Simulation summary

[r2SCAN] InGa2 [No. 139], +3% strain applied along the [100] axis: length of lattice vector c = 12.39 Å, mass density = 6.752 g cm⁻³, mean nearest-neighbour distance = 2.946 Å, minimum distance from In to its nearest neighbors = 3.120 Å, longest In–X distance (X = first-shell neighbor) = 3.235 Å
[r2SCAN] CeNi2P2 [No. 139], (100) in-plane biaxial strain of -0.8%: length of lattice vector c = 9.252 Å, mass density = 7.429 g cm⁻³, mean nearest-neighbour distance = 2.414 Å, minimum distance from P to its nearest neighbors = 2.265 Å, longest P–X distance (X = first-shell neighbor) = 2.332 Å, out-of-plane strain normal to (100) = 0.578 %
[HSE06] Ga2O6BrCl [No. 160] (remark: doubtful: two programs disagree under PBEsol): length of lattice vector c = 18.63 Å
[r2SCAN+D3(BJ)] C2H6Hg [P21/c] (remark: doubtful): length of lattice vector c = 7.397 Å
[PBEsol] Sn7S6Se [No. 148], (11-20) in-plane biaxial strain of +0.75%: length of lattice vector c = 10.08 Å, mass density = 5.397 g cm⁻³, mean nearest-neighbour distance = 2.856 Å, minimum distance from S to its nearest neighbors = 2.840 Å, longest S–X distance (X = first-shell neighbor) = 2.926 Å, out-of-plane strain normal to (11-20) = -0.700 %
[r2SCAN] TaMo8 [No. 139], (100) in-plane biaxial strain of +1%: length of lattice vector c = 3.203 Å, mass density = 10.85 g cm⁻³, mean nearest-neighbour distance = 2.733 Å, minimum distance from Ta to its nearest neighbors = 2.783 Å, longest Ta–X distance (X = first-shell neighbor) = 2.783 Å, out-of-plane strain normal to (100) = -0.665 %
[HSE06] MgSc2GeN4 [No. 121], -1% strain applied along the [100] axis: length of lattice vector c = 9.241 Å, mass density = 3.833 g cm⁻³, mean nearest-neighbour distance = 1.965 Å, minimum distance from Ge to its nearest neighbors = 1.881 Å, longest Ge–X distance (X = first-shell neighbor) = 1.881 Å, mean strain normal to the load axis = 0.408 %
[r2SCAN] MgPt4Zn3 [No. 139], (100) in-plane biaxial strain of +2.4%: length of lattice vector c = 14.34 Å, mass density = 14.07 g cm⁻³, mean nearest-neighbour distance = 2.654 Å, minimum distance from Zn to its nearest neighbors = 2.637 Å, longest Zn–X distance (X = first-shell neighbor) = 2.872 Å, out-of-plane strain normal to (100) = -2.683 %
[HSE06] Cs2SrTe2O8 [R-3m] (remark: doubtful: two programs disagree under PBEsol): length of lattice vector c = 23.25 Å, avg. NN distance at the Te site (4 neighbors) = 1.812 Å
[r2SCAN] CuBiO2 [No. 28] (remark: doubtful): length of lattice vector c = 4.260 Å, minimum distance from Bi to any other atom = 2.206 Å
[PBEsol] Co4Cu3 [No. 139], -1% strain applied along the [100] axis: length of lattice vector c = 24.39 Å, mass density = 9.383 g cm⁻³, mean nearest-neighbour distance = 2.418 Å, minimum distance from Cu to its nearest neighbors = 2.478 Å, longest Cu–X distance (X = first-shell neighbor) = 2.523 Å, mean strain normal to the load axis = 0.329 %
[r2SCAN+D3(BJ)] SrO4 [No. 10] (remark: doubtful: two programs disagree under rev-vdW-DF2): length of lattice vector c = 6.090 Å
[r2SCAN] NbMo2O6 [No. 136], (100) in-plane biaxial strain of -1.5%: length of lattice vector c = 8.411 Å, mass density = 6.242 g cm⁻³, mean nearest-neighbour distance = 1.976 Å, minimum distance from O to its nearest neighbors = 1.938 Å, longest O–X distance (X = first-shell neighbor) = 2.103 Å, out-of-plane strain normal to (100) = 1.766 %
[r2SCAN] CaWO4 [I41/a], +1% biaxial strain in the (100) plane: length of lattice vector c = 11.47 Å, mass density = 6.021 g cm⁻³, mean nearest-neighbour distance = 1.909 Å, minimum distance from O to its nearest neighbors = 1.797 Å, longest O–X distance (X = first-shell neighbor) = 1.802 Å, out-of-plane strain normal to (100) = -0.865 %; vs measured: unstrained CaWO4 (scheelite, I41/a): a = 5.24, c = 11.38 Å, density = 6.1 g/cm³ (specific gravity)
[r2SCAN] TiRhCu2 [No. 139], +3% strain applied along the [100] axis: length of lattice vector c = 8.095 Å, mass density = 8.802 g cm⁻³, mean nearest-neighbour distance = 2.546 Å, minimum distance from Cu to its nearest neighbors = 2.546 Å, longest Cu–X distance (X = first-shell neighbor) = 2.740 Å, mean strain normal to the load axis = -1.167 %
[r2SCAN] Pd2Si [No. 189], (10-10) in-plane biaxial strain of +1%: length of lattice vector c = 3.536 Å, mass density = 9.396 g cm⁻³, mean nearest-neighbour distance = 2.454 Å, minimum distance from Si to its nearest neighbors = 2.399 Å, longest Si–X distance (X = first-shell neighbor) = 2.718 Å, out-of-plane strain normal to (10-10) = -1.375 %; vs measured: unstrained Pd2Si (C22, P-62m): a = 6.49, c = 3.43 Å; unstrained Pd2Si (P-62m): density = 9.59 g/cm³
[PBEsol] PuGe [No. 62] (remark: doubtful): length of lattice vector c = 5.255 Å
[rev-vdW-DF2] H3Te2 [No. 1] (remark: doubtful): length of lattice vector c = 7.123 Å
[r2SCAN] Y4Ir3Au [No. 123], +3% strain applied along the [100] axis: length of lattice vector c = 14.12 Å, mass density = 11.26 g cm⁻³, mean nearest-neighbour distance = 2.974 Å, minimum distance from Y to its nearest neighbors = 2.945 Å, longest Y–X distance (X = first-shell neighbor) = 3.499 Å, mean strain normal to the load axis = -1.248 %
[PBEsol] CrN [I4/mmm], -1% uniaxial strain along [100]: length of lattice vector c = 4.062 Å, mass density = 6.522 g cm⁻³, mean nearest-neighbour distance = 2.031 Å, minimum distance from Cr to its nearest neighbors = 2.031 Å, longest Cr–X distance (X = first-shell neighbor) = 2.034 Å, mean strain normal to the load axis = 0.280 %; vs measured: unstrained CrN (fcc, Fm-3m): density = 6.12 g/cm³
[PBEsol] UCu2Si2 [No. 129], (100) in-plane biaxial strain of +3%: length of lattice vector c = 9.809 Å, mass density = 8.952 g cm⁻³, mean nearest-neighbour distance = 2.474 Å, minimum distance from U to its nearest neighbors = 3.035 Å, longest U–X distance (X = first-shell neighbor) = 3.255 Å, out-of-plane strain normal to (100) = -3.076 %
[r2SCAN] CoSn2 [No. 140], (100) in-plane biaxial strain of +0.8%: length of lattice vector c = 5.475 Å, mass density = 8.983 g cm⁻³, mean nearest-neighbour distance = 2.716 Å, minimum distance from Co to its nearest neighbors = 2.716 Å, longest Co–X distance (X = first-shell neighbor) = 2.738 Å, out-of-plane strain normal to (100) = -0.420 %; vs measured: unstrained CoSn2 (C16, I4/mcm): a = 6.363, c = 5.456 Å
[r2SCAN+D3(BJ)] 2H-NbS2 [P63/mmc], -1% uniaxial strain along [11-20]: length of lattice vector c = 11.95 Å, mass density = 4.573 g cm⁻³, mean nearest-neighbour distance = 2.465 Å, minimum distance from S to its nearest neighbors = 2.465 Å, longest S–X distance (X = first-shell neighbor) = 2.472 Å, mean strain normal to the load axis = 0.244 %; vs measured: unstrained NbS2 (hexagonal, P63/mmc): density = 4.41 g/cm³; unstrained NbS2 (hexagonal, two-layer, P63/mmc): a = 3.31, c = 11.89 Å
[PBEsol] ZnHfO3 [No. 148] (remark: doubtful): length of lattice vector c = 13.96 Å
[PBEsol] GdNi2P2 [I4/mmm], -0.8% uniaxial strain along [100]: length of lattice vector c = 9.350 Å, mass density = 8.128 g cm⁻³, mean nearest-neighbour distance = 2.387 Å, minimum distance from Ni to its nearest neighbors = 2.246 Å, longest Ni–X distance (X = first-shell neighbor) = 2.258 Å, mean strain normal to the load axis = 0.200 %
[r2SCAN] NbRu2Ni [No. 123], (100) in-plane biaxial strain of -3.6%: length of lattice vector c = 3.589 Å, mass density = 11.12 g cm⁻³, mean nearest-neighbour distance = 2.577 Å, minimum distance from Ru to its nearest neighbors = 2.577 Å, longest Ru–X distance (X = first-shell neighbor) = 2.717 Å, out-of-plane strain normal to (100) = 3.667 %
[r2SCAN] MgO4 [No. 10] (remark: doubtful): length of lattice vector c = 6.950 Å, lattice parameter β (conventional cell) = 96.83 deg
[r2SCAN+D3(BJ)] CuNCO [P21/m] (remark: doubtful): length of lattice vector c = 5.713 Å
[rev-vdW-DF2] SbH3 [Ama2]: length of lattice vector c = 5.417 Å, mass density = 2.942 g cm⁻³, mean nearest-neighbour distance = 1.749 Å
[PBEsol] SrMgCoGa2 [P4/mmm], spins alternating (100) planes: length of lattice vector c = 4.602 Å, mass density = 5.103 g cm⁻³, mean nearest-neighbour distance = 2.508 Å
[r2SCAN] BaRh2Sn [No. 194], (10-10) in-plane biaxial strain of -2%: length of lattice vector c = 10.97 Å, mass density = 7.791 g cm⁻³, mean nearest-neighbour distance = 2.762 Å, minimum distance from Ba to its nearest neighbors = 3.133 Å, longest Ba–X distance (X = first-shell neighbor) = 3.133 Å, out-of-plane strain normal to (10-10) = 1.270 %
[r2SCAN] In7P5As2 [No. 119], (100) in-plane biaxial strain of +4.5%: length of lattice vector c = 43.57 Å, mass density = 4.659 g cm⁻³, mean nearest-neighbour distance = 2.612 Å, minimum distance from P to its nearest neighbors = 2.593 Å, longest P–X distance (X = first-shell neighbor) = 2.654 Å, out-of-plane strain normal to (100) = -2.487 %